Simulation summary

## ordered Mg0.8Cd0.2O [Immm, #71]
SevenNet-l3i5+D3(BJ) (machine-learned potential) results
formation energy: -2.43 eV/atom

## InAlPAs [R3m, #160], (0001)-plane biaxial strain: +1%
GFN1-xTB (tight binding) results
energy relative to the unstrained cell: 1.684 meV/atom
mean in-plane stress, positive in tension: 1.135 GPa

## ordered Cd0.5Hg0.5S [P-4m2, #115], shear strain of +6.75% between the [110] and [001] directions
PBEsol results
remark: without LO-TO splitting
highest zone-center phonon: 278 cm-1

## PbCdTe2 [P4/mmm, #123]
PET-MAD-S 1.6 (machine-learned potential) results
energy relative to the R-3m order: 33.98 meV/atom

## Zr2Co2In [P4/mbm, #127]
MACE-MPA-0 (machine-learned potential) results
volume: 17.0 Å³/atom

## α-WB, (001)-plane biaxial strain: -1.6%
PBEsol results
density of states within about 0.2 eV of the Fermi level: 0.298 states/eV per atom
energy relative to the unstrained cell: 10.47 meV/atom
mean in-plane stress, positive in tension: -10.31 GPa

## ordered Sn0.5Ge0.5Te [Fd-3m, #227]
HSE06 results
theoretical band gap: 0.34 eV

## cubic BaZrO3 [Pm-3m, #221], [110] axis strained uniaxially by -2.4%
rigid-ion Morse (force field) results
energy relative to the unstrained cell: 6.523 meV/atom
uniaxial stress, positive in tension: -5.905 GPa

## Zr3SiO8 [P-43m, #215], at the lattice parameters of Zr3TiO8
PBEsol results
remark: without LO-TO splitting
highest zone-center phonon: 782 cm-1

## GeHfO4 [F-43m]
MACE-MPA-0 (machine-learned potential) results
shear modulus (Hill average): 17.04 GPa
Young's modulus (Hill average): 48.19 GPa
elastic constant C11: 107.0 GPa
elastic constant C12: 85.94 GPa
elastic constant C44: 23.52 GPa
Poisson's ratio (Hill average): 0.414

## Mg2In2O5 [P6_3/mmc, #194]
PBE results
volume: 13.4 Å³/atom

## LiCdC12 [P6/mmm]
PBE results
formation energy: -0.08 eV/atom

## ordered Rb0.6Na0.4Br [I4/mmm, #139], (001)-plane biaxial strain: +1.5%
PBE results
hole mass (harmonic mean over directions): 1.816 m_e
energy relative to the unstrained cell: 1.582 meV/atom
mean in-plane stress, positive in tension: 0.428 GPa

## Y3In2Al2GaN8 [Cm, #8], [100] axis strained uniaxially by +1.2%
r²SCAN results
hole mass (harmonic mean over directions): 1.282 m_e
energy relative to the unstrained cell: 1.260 meV/atom
uniaxial stress, positive in tension: 2.820 GPa

## Ge2In2O5 [P-3m1]
r2SCAN+rVV10 results
volume: 13.3 Å³/atom

## CoNi2Cu2 [R3m, #160]
EAM (force field) results
lowest optical phonon at the zone centre (negative if imaginary): 74.91 cm⁻¹